First-principles data

## orthorhombic NiK3O4 (Fmm2)
r²SCAN+U results
volume per atom: 17.1 Å^3/atom

## cubic FeLiKRbF6 (F-43m)
DFT-r2SCAN results
bulk modulus B: 52 GPa

## Y2Zr4O11 (Cm)
DFT-HSE06 results
computed band gap Eg: 5.62 eV

## NiZn2 (Cmcm)
PBEsol, quasi-harmonic to first order results
orientationally averaged linear TEC α at T = 300 K (GGA-PBEsol): 16.1 ppm/°C
Grüneisen γ (PBEsol, 300 K): 2.10
αV BT (300 K, PBEsol): 6.84 MPa/K
(1/a)(da/dT) at 300 K from PBEsol: 7.4 ppm/°C
PBEsol linear thermal expansion coefficient along the b axis at 300 K: 20.3 ppm/°C
c-axis coefficient of thermal expansion αc at 300 K calculated with PBEsol: 20.6 ppm/°C

## rhombohedral Ti3Sc4O12 (R3m), (10-17) surface
DFT-r2SCAN results
remark: may be polar
E_surf: 1.17 J/m²

## rhombohedral KGeSb (R3m), temperature: 300, bands: hse06, carriers: electrons, doping: 19
AMSET without the carriers' screening of phonons (r²SCAN's bands fitted to HSE06's, with spin-orbit coupling) results
electron mobility at 300 K (AMSET): 309 cm²/(V s)
electron mobility μe at 300 K along the second-highest-mobility axis (AMSET): 405 cm²/(V s)
relative contribution of polar optical phonons to electron scattering in the pure crystal at 300 K: 89 %
intrinsic electron–polar-phonon scattering rate at 300 K: 18.4 per ps
AMSET-calculated mobility at 300 K for an electron concentration of 10¹⁹ cm⁻³: 190 cm²/(V s)
electrical conductivity at an electron concentration of 10¹⁹ cm⁻³ and 300 K (AMSET): 304 S/cm

## trigonal ordered Sc0.125Al0.875N (P3m1)
DFT-r2SCAN results
shear modulus: 111 GPa
elastic modulus: 280 GPa

## cubic Zn12CuBa (Fm-3c)
DFT-r2SCAN results
theoretical density: 7.33 g/cm^3
energy relative to competing phases: -26 meV/atom
cohesion energy: 1.92 eV/atom
total density of states (TDOS) at EF: 0.20 per eV per atom